Calculated properties

Calculations on GeH(GeH3)(SiH3)-SiH3 dissolved in water (reactant, before attack at the bond written as a dash) with ωB97M-V/SMD//B3LYP-D4 yield a Ge-Si Wiberg bond order (bond to the leaving group) of 0.99, a net atomic charge of the germanium centre from intrinsic atomic orbitals of -0.08 e, an IAO-derived partial atomic charge on the Si being displaced of 0.45 e, a HOMO energy of -9.432 eV and an orbital energy of the possibly diffuse LUMO of 1.057 eV.
With ωB97M-V//ωB97X-D3(BJ), we obtain for the gas-phase dissociation Mo(O)MeCl⁺ → MoOCl + CH3⁺ (remark: not checked against measurements) a D(0 K) of 4.08 eV.
With r2SCAN+rVV10, we obtain for a rutile cell of 8 TiO2 formula units with 2 Ti replaced with Al and 1 O atom removed (most stable configuration found, (101)-oriented film pseudomorphic on SnO2, P1 symmetry, axes of the ideal rutile cell) (remark: not checked against measurements; the cell is polar, so this may be a frozen ferroelectric's response; undoped rutile TiO2 comes out much too soft; includes local shifts around the defects) an ionic contribution to the polarization based on formal charges of 21.6 μC/cm2.
With LAK on r2SCAN geometries, we obtain for a Ga atom (bonded to 5 O; 2.33 Å from the defect) at interstitial H (charge -1; as a hydroxyl; nearest metals Ga at 2.3 Å, In at 2.4 Å, In at 2.6 Å, Zn at 2.7 Å and In at 2.9 Å) in amorphous multicomponent oxide with In, Ga and Zn cations in a mole ratio of 2:1:2 (remark: such values missed their lab check; a learned potential made the glass; metals trap two of the electrons, and in HSE06 such forms are almost never as stable as charge +1) a ⁷¹Ga NMR quadrupolar coupling parameter C_Q of -38.9 MHz.
Calculations on a B atom (in B2H5; bonded to 3 H and B, and to 3 Co of the surface; one of 2 alike) of reacted B2H6 (split into B2H5 (on Co) and H (on Co)) on clean Co(0001) (1.19 nm⁻² coverage) with r2SCAN+rVV10 (remark: other products may be lower) yield a d_min(B–H) of 1.21 Å, a longest B-H bond distance of 1.36 Å, a B–B bond length of 1.84 Å, a shortest B–Co_surf bond distance of 2.10 Å, a maximum B–Co bond distance to the substrate of 2.47 Å and a vertical distance above the highest heavy atom of the adsorbate-free surface of 1.7 Å.
With r2SCAN molecular dynamics, we obtain for the recoil ejection of Br from the surface of clean Cu(111) surface after addition of 4.6 Br/nm² (0.66 nm² slab at 0 K, Br launched along the outward normal from 0.01 Å below the top atom, 3 bonds to substrate Cu) (remark: this method missed its lab check on differences between elements' cohesive energies) a critical recoil energy of 3.45 eV and a threshold recoil energy / frozen-atom removal energy of 1.06.
Calculations on the reaction TiCpCl2* → TiCpCl* + Cl* on Si-terminated C54-TiSi2(111) with harmonic transition-state theory on RPBE//rev-vdW-DF2 yield a base-10 logarithm of the forward reaction rate constant in s⁻¹ at 200 °C of 8.4, a base-10 logarithm of the forward reaction rate constant in s⁻¹ at 300 °C of 9.1, a base-10 logarithm of the forward reaction rate constant in s⁻¹ at 400 °C of 9.5 and a 300 °C reverse rate constant per site at unit coverages, log10(k/s⁻¹) of 9.2.
Calculations on Pt2Si3 in No. 194 with rev-vdW-DF2 (remark: has imaginary modes) yield a highest phonon wavenumber, LO-TO splitting not included of 391 1/cm, a ZPE of 0.038 eV/atom and a S_vib at 298 K per mole of formula units of 159.5 J/(mol K).
With r²SCAN, we obtain for a free-standing 1.2 nm thick (110) film of TiN in No. 225 (8 monolayers) (remark: this method missed its lab check on elements' work functions) a WF of 3.04 eV.
With r2SCAN+rVV10, we obtain for Cd-doped wurtzite ZnO with Cd on 16.7% of cation sites (fully relaxed, one Zn40Cd8O48 SQS, lowest unconstrained polarization switching pathway found for 48 f.u.) (remark: not checked against measurements) a ferroelectric switching barrier of 59.4 meV per formula unit.
With PBE0-D3(BJ)//ωB97X-D3(BJ), we obtain for the gas-phase dissociative electron attachment e⁻ + ZnHMe → ZnMe + H⁻ (remark: not checked against measurements) an E_th (thermochemical, 0 K) of 2.64 eV.
With ωB97M-V, we obtain for the gas-phase reaction Nb(OtBu)5 → Nb(OH)(OtBu)4 + Me2C=CH2 an imaginary frequency of the transition state (absolute value) of 363 1/cm, a C-H distance of the breaking bond at the TS of 1.156 Å, an O-C distance of the breaking bond at the TS of 2.718 Å and a length of the incipient O-H bond at the first-order saddle point of 1.724 Å.
With transition-state theory on r2SCAN+rVV10, we obtain for the reaction Si-N + H2O → Si-OH + H-N of one molecule with one Si-N bond in vitreous Si2N2O (single reaction site picked for a low TS: breaking bond 1.79 Å, first shell of attacked Si 4 N, first shell of leaving N 3 Si, angles to the bond at leaving atom 93° and 156°) (remark: not checked against measurements; a learned potential made the glass; may be several orders of magnitude too high; no tunnelling or back reaction) a log10 of the reaction rate constant k in s⁻¹ at 25 °C, starting from the molecular precursor state beside the bond of 7.0 and a log10(r/s⁻¹) for the per-bond rate r at 25 °C and an equilibrium gas pressure of 1 bar of 5.8.
Calculations on the gas-phase dissociation SFCl → SCl + F with PBE0-D3(BJ)//ωB97X-D3(BJ) (remark: not checked against measurements) yield a bond dissociation energy at 0 K of 3.43 eV.
With r²SCAN, we obtain for a Ga atom (bonded to 4 O; 3.70 Å from the defect) at an O vacancy holding one H (charge +1; as H on metal; the missing O was bonded to 1 In and 2 Ga; nearest metals Ga at 1.9 Å, Ga at 2.0 Å, In at 2.3 Å, In at 3.3 Å and Ga at 3.5 Å) in non-crystalline In-Ga oxide of metal composition In:Ga = 1:2 (remark: such values missed their lab check; a learned potential made the glass) a ⁷¹Ga NMR quadrupolar coupling parameter C_Q of -13.9 MHz and an electric-field-gradient (EFG) asymmetry η of 0.56.
Calculations on a rutile cell of 8 TiO2 formula units with 1 Ti replaced with Mg and 1 O atom removed (most stable configuration found, (101)-oriented film pseudomorphic on MoO2, P1 symmetry, axes of the ideal rutile cell) with GGA-PBEsol (remark: not checked against measurements; for one orientation of the dopants; the cell is polar, so this may be a frozen ferroelectric's response; undoped rutile TiO2 comes out much too soft; includes local shifts around the defects) yield an ionic contribution to the polarization based on formal charges of 13.5 μC/cm2.
With rev-vdW-DF2, we obtain for Cu2P7 in C2/m (remark: not checked against measurements) a formation enthalpy at 298 K including harmonic vibrational contributions, with solid Cu and black phosphorus as reference states of -0.113 eV/atom.
Calculations on a vacancy–aluminum defect pair (VO–AlZr) in HfZrO4 in No. 7 (ordered alloy, lowest-energy configuration for each charge state) with HSE (remark: not checked against measurements) yield a trace of the relaxation volume tensor for q = -1, E_F at the VBM of -6.2 Å³, a relaxation volume at charge -1, Fermi level at the bottom of the conduction band of -7.9 Å³, a rate of change of the formation energy with equibiaxial tensile strain in (001), charge -1, Fermi level at the top of the valence band of 83 meV/% and a ∂E_form/∂ε for [100] uniaxial loading with free lateral relaxation, tensile strain positive, charge -1, Fermi energy at the VBM of 27 meV/%.
Calculations on Cu on Mg's site in MgO in Fm-3m with DD-RSH-CAM (remark: this method missed its lab check on levels) yield an emission bandwidth at 300 K for hole capture by a center of charge -1 of 0.82 eV.
With binary-encounter-Bethe (BEB) theory on Hartree-Fock orbitals with an ωB97M-V threshold, we obtain for gaseous SnCl3(StBu) (name: (tert-butanethiolato)trichlorotin) (remark: not checked against measurements) a maximum total electron-impact ionization cross section of 25.3 Å² and a peak position of the electron-impact ionization cross section of 71 eV.
Calculations on an H atom (of a hydroxyl; nearest O at 0.984 and 1.73 Å; its O has Zn at 1.96 Å (which has 4 O), In at 2.30 Å (5 O), In at 2.49 Å (7 O)) at interstitial H (charge -1; as a hydroxyl; nearest metals In at 2.3 Å, Zn at 2.3 Å, In at 2.4 Å, In at 2.5 Å and In at 2.9 Å) in non-crystalline In-Zn oxide of metal composition In:Zn = 2:1 with HSE06 on r2SCAN geometries (remark: such values missed their lab check, which had only other elements; a learned potential made the glass; it may ionize in a larger cell; metals trap two of the electrons, and in HSE06 such forms are almost never as stable as charge +1; includes a lasting rearrangement of the glass) yield a ²H quadrupole coupling C_Q (eQV_zz/h) of 0.231 MHz and an electric-field-gradient (EFG) asymmetry η of 0.05.
Calculations on the reaction O-H* + Si2H6 → O-SiH2(SiH3)* + H2 (first ligand exchange) on SiO2(101) (α-cristobalite, 4.9 single silanols/nm²) (simulation cell of area 1.63 nm²) with transition-state theory on HSE06-D3(BJ)//r2SCAN+rVV10 with a CCSD(T) cluster correction (remark: r2SCAN+rVV10 missed its lab check on barriers) yield a log10(k/s⁻¹) from the adsorbed state at 300 °C of -4.1 and a log10(k/s⁻¹) from the adsorbed state at 400 °C of -1.8.
With transition-state theory on optB88-vdW//r2SCAN+rVV10, we obtain for the reaction HfCp(NMe2)3 → C11H22HfN3* + H* (by C-H scission; HfCp(NMe2)3 = (cyclopentadienyl)tris(dimethylamido)hafnium) at a full inhibitor layer of HCOOH (bound by HCOOH → CHO2* + ½ H2; 7.6 per nm²), less one molecule per cell, on clean Ru(0001) (in-plane cell area 1.57 nm², pressure of the gas 10 Pa) (remark: not checked against measurements; an unconfirmed saddle; the inhibitors move aside, over an unknown barrier; with estimated vibrations) a k_B T² d ln k/dT for the reaction from the adsorbed state at 250 °C of 0.83 eV, a log10 of the first-order rate constant for reaction of the adsorbed species, in s⁻¹, at 250 °C of 0.3 and a log10 of the probability of reaction per gas-surface collision at 250 °C of -8.3.
Calculations on arsenic substituting for oxygen (AsO) in α-TeO2 in No. 92 with DD-RSH-CAM yield a nearest-neighbour distance d_NN of As (neighbour: O), charge +3 of 1.75 Å, a displacement of As from the lattice site in charge state +3 of 1.03 Å, a nearest-neighbour distance d_NN of As (neighbour: Te), charge -1 of 2.48 Å and a displacement of As from the lattice site in charge state -1 of 0.65 Å.